Computed values

At the PBEsol level, GdNiGe2 (space group Cmcm) shows a plasma energy (carriers by spin, each) of 2.9 eV, a states at Fermi level (carriers by spin, each) of 0.23 per eV per atom, an electron phonon coupling lambda (carriers by spin, each) of 0.39 and a transport electron phonon coupling (carriers by spin, each) of 0.39.
According to r²SCAN, Sc2AsSe (space group P6_3/mmc) has a plasma energy of 3.6 eV, a root mean square Fermi speed of 0.44 ×10⁶ m/s, a states of both spins at Fermi level of 0.54 per eV per atom, an electron phonon coupling lambda of 0.28, a transport electron phonon coupling of 0.31 and a phonon energy below which half of the transport coupling lies of 25 meV.
According to r²SCAN, Mg4IrCu (space group I422) has a plasma energy (a) of 2.6 eV and a plasma energy (c) of 2.7 eV.
At the PBEsol level, CoPd7 (space group I4/mmm) shows a plasma energy (carriers by spin, majority) of 4.5 eV, an electron phonon coupling lambda (carriers by spin, majority) of 0.13, a transport electron phonon coupling (carriers by spin, majority) of 0.14, a plasma energy (carriers by spin, minority) of 3.4 eV, a states at Fermi level (carriers by spin, minority) of 1.15 per eV per atom and an electron phonon coupling lambda (carriers by spin, minority) of 0.43.
At the r²SCAN level, NiGe2 (space group Cmce) shows a plasma energy of 5.3 eV, a root mean square Fermi speed of 0.67 ×10⁶ m/s, a states of both spins at Fermi level of 0.36 per eV per atom, an electron phonon coupling lambda of 0.41, a transport electron phonon coupling of 0.42 and a phonon energy below which half of the transport coupling lies of 16 meV.
According to r²SCAN, Y2Ni2Sn (space group Immm) has a plasma energy of 3.6 eV, a root mean square Fermi speed of 0.40 ×10⁶ m/s, a states of both spins at Fermi level of 0.64 per eV per atom, an electron phonon coupling lambda of 0.41, a transport electron phonon coupling of 0.43 and a phonon energy below which half of the transport coupling lies of 13 meV.
At the r²SCAN level, CaZnGa3 (space group I-4m2) shows a plasma energy of 5.2 eV, a root mean square Fermi speed of 0.99 ×10⁶ m/s, a states of both spins at Fermi level of 0.20 per eV per atom, an electron phonon coupling lambda of 0.33, a transport electron phonon coupling of 0.32 and a phonon energy below which half of the transport coupling lies of 14 meV.
According to r²SCAN, Ti3Al2O (space group P4132) has a plasma energy of 1.6 eV, a root mean square Fermi speed of 0.17 ×10⁶ m/s, a states of both spins at Fermi level of 0.46 per eV per atom, an electron phonon coupling lambda of 0.33, a transport electron phonon coupling of 0.32 and a phonon energy below which half of the transport coupling lies of 30 meV.